First-principles data

## strontianite (strontium carbonate) in Pnma
r²SCAN results
B_0: 65 GPa
observed: bulk modulus = 58 GPa (strontianite, isothermal, pressure derivative assumed 4, DAC compression)

## Cs2Ba2V3F12 in P-3
r2SCAN+rVV10 results
largest local moment: 2.17 Bohr magnetons
volume magnetization μ_0M: 0.00 T
magnetic energy difference ΔE = E_other − E_FM (lowest-energy other order): -109 meV per magnetic atom